DFT results

YInCu2Te4 (P2/m)
functional: GW (G0W0 from r2SCAN)
calculated minimum vertical band gap: 0.261 eV